Calculated properties

WMoC2 (Pmm2)
functional: PBEsol
electronic DOS in a window of about ±0.2 eV centered on the Fermi energy: 0.187 states/eV per atom
average Fermi velocity: 5.062 10⁵ m/s

CNTiV (P4/mmm, tetragonal), +1% uniaxial strain along [001]
functional: GFN1-xTB (tight binding)
strain energy per atom: 1.085 meV per atom
uniaxial normal stress (compression negative): 3.383 GPa